Computed values

Compound & Symmetry & Case & Method & Remark & Result \\
\hline
AuInTe$_{3}$Zr & - & thin (010)-oriented layer, slab thickness of about 8 Å, indexed in the ordered cell, In atoms nearest the surface replaced with Ag & HSE06 & - & density of states within about 0.2 eV of the Fermi level 0.111 states/eV per atom \\
MgSc4Al5 & P4/mmm & (101) surface, 9.3 Å film & HSEsol & - & density of states within about 0.2 eV of the Fermi level 0.535 states/eV per atom \\
AgBrCl & #8 & - & HISS & - & density of states within about 0.2 eV of the Fermi level 0.617 states/eV per atom; mean Fermi velocity 3.846 10⁵ m/s \\
CoIn$_{2}$NiSb$_{2}$ & #160 & - & MGGAC & - & density of states within about 0.2 eV of the Fermi level 0.283 states/eV per atom \\
AlCe$_{2}$Ru$_{2}$ (010) surface & #64 & film thickness 9.9 Å & HSE06 & - & density of states within about 0.2 eV of the Fermi level 0.772 states/eV per atom \\
YSc2N & R-3m & (11-20) surface, 9.7 Å film & r2SCAN & - & density of states within about 0.2 eV of the Fermi level 1.002 states/eV per atom \\
CaY4Rh5 & P4/mmm & (110) surface, 9.6 Å film & r2SCAN & - & density of states within about 0.2 eV of the Fermi level 0.570 states/eV per atom \\
Au$_{2}$Ga$_{2}$Y (100) surface & #139 & film thickness 6.0 Å & LDA & - & density of states within about 0.2 eV of the Fermi level 0.702 states/eV per atom \\
orthorhombic perovskite NaO$_{3}$Os (001) surface & - & film thickness 10.6 Å & TM & - & density of states within about 0.2 eV of the Fermi level 0.437 states/eV per atom \\
SnV$_{2}$ (101) surface & #139 & film thickness 9.1 Å & r2SCAN & doubtful & density of states within about 0.2 eV of the Fermi level 0.681 states/eV per atom; spin polarisation near the Fermi level 14.66 %; largest spin moment on one atom 2.264 μB \\
Al$_{3}$NiSc$_{3}$Si$_{2}$ & - & thin (10-10)-oriented layer, approximately 11 Å thick, indexed in the unit cell of the ordered structure & WC & - & density of states within about 0.2 eV of the Fermi level 0.362 states/eV per atom \\
Mo$_{2}$Ta (110) surface & #123 & film thickness 9.0 Å & LDA (VWN) & doubtful & density of states within about 0.2 eV of the Fermi level 0.788 states/eV per atom \\
MgScGa & P63/mmc & (10-10) surface, 4.1 Å film & optB88-vdW & - & density of states within about 0.2 eV of the Fermi level 1.338 states/eV per atom \\
Ni$_{2}$Sb$_{2}$Sr (100) surface & #129 & film thickness 4.5 Å & r2SCAN & - & density of states within about 0.2 eV of the Fermi level 0.762 states/eV per atom \\
PtAuAg2 & P-6m2 & (11-20) surface, 4.2 Å film & PBEsol & doubtful & density of states within about 0.2 eV of the Fermi level 0.617 states/eV per atom \\
InMgNi (010) surface & #62 & film thickness 8.6 Å & r2SCAN & - & density of states within about 0.2 eV of the Fermi level 0.516 states/eV per atom \\
MoTaW$_{2}$ (110) surface & #225 & film thickness 6.7 Å & PBEsol & - & density of states within about 0.2 eV of the Fermi level 1.061 states/eV per atom \\
FeB4 & Pnnm & (010) surface, 10.5 Å film & LDA & - & density of states within about 0.2 eV of the Fermi level 0.311 states/eV per atom \\
Co$_{2}$Ti$_{3}$ (110) surface & #123 & film thickness 4.2 Å & r²SCAN+rVV10 & doubtful & density of states within about 0.2 eV of the Fermi level 0.818 states/eV per atom; spin polarisation near the Fermi level 6.80 %; largest spin moment on one atom 1.115 μB \\
Ag$_{2}$BiIn$_{5}$Ni$_{2}$ (11-20) surface & #156 & film thickness 9.0 Å & r²SCAN+rVV10 & - & density of states within about 0.2 eV of the Fermi level 0.436 states/eV per atom \\
AgCu$_{2}$ & #139 & - & HSE06 & - & density of states within about 0.2 eV of the Fermi level 0.221 states/eV per atom; mean Fermi velocity 13.41 10⁵ m/s \\
CoPt2 & I41/amd & (001) surface, 11.4 Å film & r²SCAN+rVV10 & - & density of states within about 0.2 eV of the Fermi level 0.929 states/eV per atom; spin polarisation near the Fermi level -42.61 %; largest spin moment on one atom 2.319 μB \\
WFePt2 & I4/mmm & - & vdW-DF-C09 & - & density of states within about 0.2 eV of the Fermi level 0.843 states/eV per atom; mean Fermi velocity 3.230 10⁵ m/s; spin polarisation near the Fermi level -26.74 %; largest spin moment on one atom 2.131 μB \\
Cu$_{4}$LaSc (10-10) surface & #191 & film thickness 3.7 Å & HISS & doubtful & density of states within about 0.2 eV of the Fermi level 0.598 states/eV per atom \\
Ni$_{4}$Ti & #87 & - & HSE06 & - & density of states within about 0.2 eV of the Fermi level 0.784 states/eV per atom \\
As$_{2}$BaNbRh (100) surface & #119 & film thickness 8.2 Å & WC & - & density of states within about 0.2 eV of the Fermi level 0.730 states/eV per atom \\
NiRu$_{2}$Sc$_{3}$Sn$_{3}$ & - & thin (10-10)-oriented layer, slab thickness of about 13 Å, indexed in the ordered cell, Sc atoms nearest the surface replaced with Lu & PBEsol & - & density of states within about 0.2 eV of the Fermi level 0.808 states/eV per atom \\
Heusler AlCu$_{2}$Sc & - & - & r2SCAN & - & density of states within about 0.2 eV of the Fermi level 0.365 states/eV per atom; mean Fermi velocity 5.944 10⁵ m/s \\
Ge$_{2}$LaMgRh (100) surface & #119 & film thickness 12.5 Å & optB88-vdW & - & density of states within about 0.2 eV of the Fermi level 0.576 states/eV per atom \\
Nb$_{2}$Ta$_{6}$Ti (10-10) surface & #164 & film thickness 8.0 Å & optB88-vdW & - & density of states within about 0.2 eV of the Fermi level 1.439 states/eV per atom \\
B$_{2}$Ir$_{3}$ (010) surface & #43 & film thickness 9.0 Å & r²SCAN+SOC & - & density of states within about 0.2 eV of the Fermi level 0.639 states/eV per atom \\
Ba$_{3}$PtSr$_{2}$ & - & thin (100)-oriented layer, slab thickness of about 9 Å, indexed in the ordered cell, Ba atoms nearest the surface replaced with Ca & HSE06 & - & density of states within about 0.2 eV of the Fermi level 0.724 states/eV per atom \\